{"compound": "CaPd4Ga6", "space_group": "No. 187", "system": "Al-for-Ga substitution (11-fold site), x_Al = 5.56%", "method": "MS1", "electronic density of states near the Fermi level (within about 0.4 eV) [states/eV per atom]": 0.345}
{"compound": "TiPdNi4", "space_group": "No. 216", "system": "In-for-Pd substitution, substituted fraction x = 1/4", "method": "HSE12s", "electronic density of states near the Fermi level (within about 0.4 eV) [states/eV per atom]": 0.482}